harmonic transition-state theory on optB88-vdW//rev-vdW-DF2 gives the dissociation step O2(a) → 2 O(a) over Ir(111) with an acac surface density of 1.9 nm⁻² (1.61 nm² cell, acac: acetylacetonate) (remark: the same calculation in rev-vdW-DF2 missed its lab check on clean surfaces' barriers; the barrier may be too high, as the path starts above the reactants' lowest state; any barrier to entering the layer is left out) a log10 of the reactive uptake coefficient at 300 °C, excluding site blocking by the layer of 0.0.
rev-vdW-DF2 gives the band of the antisymmetric deformation of CH3 bonded to Si (6 modes per cell) at the reacting site after the step O-H* + SiMe3(NMe2) → O-SiMe3* + HNMe2 on amorphous Al2O3 with 7.2 OH/nm² (A_cell = 1.1 nm²) (remark: not checked against measurements; one small patch, and a learned potential made the glass; the product may have lower forms) an IIR per cell (E ⊥ surface) of 2.1 km/mol.
r²SCAN gives an oxygen vacancy in orthorhombic HfO2 (Pca21) (charge-state-specific ground-state geometry) (remark: the supercell may bias an open shell's anisotropy; not checked against measurements) a lowest diagonal component of the elastic dipole tensor in its principal axes, for charge state +1 and a Fermi level at the valence band edge (positive if it swells the crystal) of -4.1 eV, an intermediate principal value of the force dipole tensor (elastic dipole, positive for dilation of the crystal) in the +1 charge state, EF at the valence band top of -1.1 eV and a P_max(q = +1, EF = E_VBM), largest eigenvalue of the elastic dipole tensor (positive = expansion) of 1.1 eV.
r²SCAN predicts that a Ga atom (with a share of the trapped electrons; neighbours O at 1.86, 1.90, 2.01 and 2.18 Å; nearest metal In at 2.65 Å; 1.58 Å from the defect) at an O vacancy (charge 0; the missing O was bonded to 1 In and 3 Ga; nearest metals In at 1.5 Å, Ga at 1.6 Å, Ga at 2.7 Å, Ga at 2.7 Å and Ga at 3.1 Å) in non-crystalline In-Ga oxide of metal composition In:Ga = 1:1 (remark: such values missed their lab check; a learned potential made the glass; includes a lasting rearrangement of the glass; the sign means little, as η is near 1) has a NQCC C_Q for Ga-71 of -17.4 MHz and a η (EFG) of 0.96.